Simulation summary

GeSi$_5$ [I$\bar{4}$m2, no. 119], uniaxial [001] strain of -1.6% by B1WC => computed energy band gap 1.0 eV
NaIn$_2$GaI$_4$ [P2/m, no. 10], uniaxial [001] strain of +0.75% by TPSSh => computed energy band gap 1.9 eV
LaScPd2 [P4/mmm] by PBEsol+DMFT => computed energy band gap 0.0 eV
MgZn$_5$S$_4$Te$_2$ [P3m1, no. 156] by DFT-HSE06 => computed energy band gap 1.2 eV